compound, case, theory, remark, average magnitude of the ¹¹⁵In quadrupole coupling constant C_Q (mean of 6 melt-quenched structures) [MHz], lowest per-sample mean magnitude of the ¹¹⁵In nuclear quadrupole coupling constant C_Q across 6 quenched samples [MHz], maximum over 6 quenched structures of the average absolute quadrupolar coupling C_Q for ¹¹⁵In [MHz], 1σ variation of the mean ¹¹⁵In C_Q magnitude across 6 quenched samples [MHz]
amorphous In-Ga-Zn-O (In:Ga:Zn = 1:1:4), non-defective, LAK on r²SCAN geometries, "such values missed their lab check, which had only other elements; a learned potential made the glass", 199, 171, 233, 22